First-principles data

B3LYP-D4/C-PCM with 12 explicit outer waters run on Ba(C2HO4)(H2O)7⁺ (aq), tricapped trigonal prismatic, singlet, ligand bound by 2 carboxyl O, protonated at carboxyl O; ligand, in any protonation state: oxalate finished: mean bond length from Ba to the ligand's carboxyl O = 2.860 Å, mean bond length from Ba to water = 2.880 Å, number of hydrogen bonds donated to the outer waters = 13, number of hydrogen bonds accepted from the outer waters = 6